Computed values

PET-OMAD-S (machine-learned potential) gives GaBAs$_{2}$ (R3m) (ε$_{biax}$ = +3% in the (0001) plane) a volume per atom of 18.8 A^3/atom.
PET-MAD-S 1.6 (machine-learned potential) predicts that Ge$_{4}$S$_{3}$Se (R$\bar{3}$m) has a volume per atom of 20.5 A^3/atom.
MACE-MPA-0+D3(BJ) (machine-learned potential) predicts that MgSnZn$_{2}$O$_{4}$ (P$\bar{4}$2m) (pressure: 8 GPa) has a volume per atom of 12.8 A^3/atom.
PET-OMAD-S (machine-learned potential) gives Ba$_{2}$ZrTiO$_{6}$ (P4mm) a volume per atom of 13.6 A^3/atom.
LDA predicts that NaLi$_{5}$Bi$_{2}$ (P3m1) has a volume per atom of 21.4 A^3/atom.
r²SCAN gives TaNbO$_{5}$ (C2/m) (-2.4% [010] uniaxial strain) a volume per atom of 13.6 A^3/atom.
GGA-PBE predicts that LiSbSe$_{2}$ (I4$_{1}$/amd) (ε$_{biax}$ = +1.5% in the (100) plane) has a volume per atom of 24.0 A^3/atom.
GGA-PBE predicts that PdNi$_{3}$GeSi$_{3}$ (Pm) has a volume per atom of 13.4 A^3/atom.